r2SCAN+rVV10//rev-vdW-DF2 run on reaction Ru(chd)* + O* → Ru(cyclo[CH2CHCHCHCHCH])* + OH* on Ru(0001), chd: 1,3-cyclohexadiene (remark: the same calculation in rev-vdW-DF2 missed its lab check) finished: Ea relative to separately adsorbed reactants = 1.42 eV
RPBE//rev-vdW-DF2 run on elementary step Si2H6* + Cl* ⟶ SiH3SiH2* + HCl* on Cl-precovered Rh(111) at 6.0 Cl per nm², supercell area of 1.01 nm² (remark: it may split as it lands; the path may rise further; only an estimate, as no saddle converged) finished: Ea relative to separately adsorbed reactants = 0.79 eV
r2SCAN+rVV10//rev-vdW-DF2 run on reaction MoCp2Cl2* + Al* → MoCp2Cl* + AlCl* on Mo(110) (remark: the same calculation in rev-vdW-DF2 missed its lab check; further bonds break past the saddle) finished: Ea relative to separately adsorbed reactants = 0.20 eV